{"formula": "PH3 adsorbed on bare TiC(100)", "case": "coverage 0.82 per nm², intact", "xc": "RPBE", "remark": "at best metastable, as a reacted form is lower in r2SCAN+rVV10", "shortest P_ads–Ti_surf bond distance [Å]": 2.74}
{"formula": "clean (110) surface of tungsten", "case": "one impact of a neutral 25 eV Kr atom, normal incidence, impact parameter 0.87 Å to a topmost W and 0.84 Å to a second W 2.1 Å below the top, T = 0 K, at maximum force on the projectile", "xc": "r2SCAN+rVV10 on r2SCAN geometries", "remark": "not checked against measurements; one trajectory, not a mean", "potential energy change ΔE_pot from the resting slab and far-off projectile [eV]": 14.85}
{"formula": "reaction H2* → 2 H* on Si-terminated CoSi2(111) precovered with 10.8 H per nm²", "case": "A = 1.12 nm²", "xc": "harmonic transition-state theory on r2SCAN+rVV10//rev-vdW-DF2", "remark": "the same calculation in rev-vdW-DF2 missed its lab check on clean surfaces' barriers", "log10 of the forward rate coefficient in s⁻¹ at 200 °C": 1.9, "log10 of the forward rate coefficient in s⁻¹ at 300 °C": 3.2, "log10 of the forward rate coefficient in s⁻¹ at 400 °C": 4.2, "lg(k_rev/s⁻¹) at 300 °C, site-normalised, unit coverages": 1.2, "log10(reaction probability per collision from the gas) at 300 °C, site blocking by the layer ignored": -8.6}
{"formula": "interstitial H in amorphous SnO2", "case": "156-atom sample no. 1", "xc": "HSE06 + transition-state theory with r2SCAN prefactors", "remark": "a learned potential made the glass; the activation energy is too high, to judge by measurements on In-Ga-Zn oxides", "Arrhenius E_a of defect diffusivity D, charge +1, 100–400 °C [eV]": 1.23, "log10 of the diffusion prefactor in cm²/s (charge +1, 100 to 400 °C)": -1.6}
{"formula": "reaction Co(iPr-amd)2* → Co(CH3CH(CH2)NC(CH3)NCH(CH3)CH3)(iPr-amd)* + H* on Co/Si-terminated CoSi(100) precovered with 3.8 I per nm²", "case": "1.56 nm² cell, iPr-amd: N,N'-diisopropylacetamidinate", "xc": "RPBE//rev-vdW-DF2", "remark": "the barrier may be too high, as the path starts above the reactants' lowest state; the search may have missed a lower arrangement of the layer; the clean surface was searched harder than the layer; may be bound too weakly, as this method favours another spin; it binds differently on the clean surface", "TS energy shift, covered minus clean surface, gas-referenced [eV]": 1.73}
{"formula": "amorphous phase of In-Ga-Zn-O with 2:3:1 cation stoichiometry", "case": "Ga atom (bonded to 5 O at 1.84 to 2.34 Å), defect-free, melt-quenched sample 3", "xc": "r2SCAN meta-GGA", "remark": "such values missed their lab check; a learned potential made the glass", "NQCC C_Q for Ga-71 [MHz]": -5.8, "asymmetry parameter η of the electric field gradient tensor": 0.29}
{"formula": "amorphous In-Ga-O with In:Ga = 1:2", "case": "O atom (bonded to 1 In and 3 Ga; 3.56 Å from the defect) at an O vacancy holding one H (charge -1; as H on metal; the missing O was bonded to 3 In and 1 Ga; nearest metals Ga at 1.8 Å, In at 2.2 Å, In at 2.4 Å, In at 2.7 Å and Ga at 2.8 Å)", "xc": "LAK on r2SCAN geometries", "remark": "such values missed their lab check; a learned potential made the glass; metals trap two of the electrons, and in HSE06 such forms are almost never as stable as charge +1; includes a lasting rearrangement of the glass", "¹⁷O C_Q [MHz]": -3.00}
{"formula": "splitting of surface-bound HI into hydrogen and iodine adatoms on the (111) face of iridium precovered with 13.6 fluorine atoms per square nanometer", "case": "A = 1.03 nm²", "xc": "harmonic transition-state theory on optB88-vdW//rev-vdW-DF2", "remark": "the same calculation in rev-vdW-DF2 missed its lab check on clean surfaces' barriers; an adsorbed state may be short-lived", "log10 of the forward rate coefficient in s⁻¹ at 200 °C": 10.2, "log10 of the forward rate coefficient in s⁻¹ at 300 °C": 10.7, "log10 of the forward rate coefficient in s⁻¹ at 400 °C": 11.0}
{"formula": "amorphous In-Ga-O with In:Ga = 2:1", "case": "O atom (bonded to 3 In and 1 Ga; 3.20 Å from the defect) at an O vacancy with one H 4.4 Å away (charge +1; as H on metal; the missing O was bonded to 1 In and 2 Ga; the metals nearest to the vacant site are Ga at 2.1 Å, Ga at 2.5 Å, In at 2.7 Å, In at 3.1 Å and Ga at 3.2 Å)", "xc": "LAK on r2SCAN geometries", "remark": "such values missed their lab check; a learned potential made the glass", "¹⁷O C_Q [MHz]": -2.88}
{"formula": "Si–Si bond oxidation in SiF3-SiH3 (Si cluster model) by aqueous HO2⁻", "case": "multistep oxidation in 1 M etchant with 3 extra explicit solvent waters", "xc": "ωB97M-V/C-PCM//B3LYP-D4", "remark": "this method missed its lab check; in ωB97M-V/SMD it lies below a neighboring minimum, so is no barrier from that side", "Gibbs free energy of TS3 (Si-O bond cleavage) relative to the separated reactants at 25 °C [kJ/mol]": -45.1}
{"formula": "4H-SiC(0001)–H (one H per topmost Si) after I substitution at 3.1 sites per nm²", "case": "reaction H(surface) + 1/2 I2(g) → I(surface) + 1/2 H2(g), cell area 0.98 nm²", "xc": "r2SCAN+rVV10", "remark": "this method missed its lab check on metals; on the hexagonally stacked one of this polytype's two terraces", "average reaction energy from zero to this coverage [eV]": -0.90}
{"formula": "interstitial O in the HfO2/Si(001) interface region", "case": "0.9 Å into the Si from interface 2, lower (001) face of Si against HfO2, bonded to 2 Si at charge 0 and to 2 Si at charge -2", "xc": "HSE06 hybrid DFT", "remark": "one site in one model; its rebonding leaves an atom further out short of a bond; the defect moves or rebonds away from this site; this method missed its lab check", "effective correlation energy U_eff at charge state -1 [eV]": -3.96}
{"formula": "a Ga dangling bond (backed by three N) with added H near the interface of Al2SiO5 on GaN(0001)", "case": "0.8 Å into the GaN from interface 1, the Ga face, (0001), of GaN against Al2SiO5", "xc": "HISS", "remark": "one site in one model; a lower structure may be missing; not checked against measurements", "H binding energy relative to the gas-phase atom (positive when bound, E_F midway between the VBM and CBM of GaN) [eV]": 1.87, "BE w.r.t. free H atom (positive = bound, E_F at GaN CB edge) [eV]": 3.24}
{"formula": "vacuum-separated ZrO2 (111) slab containing 5 cation planes and constructed from the nonpolar orthorhombic structure (space group Pbcn)", "case": "orientation given for a 5.0 × 5.6 × 5.2 Å bulk cell, each surface carrying 1 adsorbed HF per 48 Å²", "xc": "one-shot HSE06 on r2SCAN+rVV10 orbitals and geometries", "remark": "not checked against measurements; the Pbcn crystal isn't quite a minimum; it may have no barrier to the lower form; only metastable", "γ_surf (mean of both faces, relative to the crystal and free HF at 0 K) [J/m^2]": 0.6, "relative energy ΔE taking the bulk m-phase (P21/c) and isolated HF at 0 K as zero [meV per cation]": 278.6}
{"formula": "amorphous phase of In-Ga-Zn-O with 5:1:3 cation stoichiometry", "case": "O atom (bonded to 4 In; to 4 In and 1 Zn without the defect; 3.00 Å from the defect) at an O vacancy holding one H (charge -1; as H on metal; the missing O was bonded to 2 In and 2 Zn; nearest metals In at 1.6 Å, In at 2.0 Å, Zn at 2.1 Å, Zn at 3.2 Å and Zn at 3.5 Å)", "xc": "HSE06 on r2SCAN geometries", "remark": "such values missed their lab check; a learned potential made the glass; metals trap two of the electrons, and in HSE06 such forms are almost never as stable as charge +1", "¹⁷O C_Q [MHz]": -2.56}
{"formula": "O vacancy near the interface between monoclinic ZrO2(001) and amorphous SiO2, ZrO2 on top", "case": "a-SiO2 side, 0.6 Å from interface 2, local coordination 1 Si + 1 Zr", "xc": "HSE06 hybrid DFT", "remark": "one site in one model; one charge is only metastable; this method missed its lab check", "optical charge-transition level (-2 → -1) above E_V of m-ZrO2 [eV]": 4.71, "relaxation energy after the vertical transition from charge -2 to -1 [eV]": 0.84, "mass-weighted displacement ΔQ between charge states -1 and -2 [amu^½ Å]": 2.2}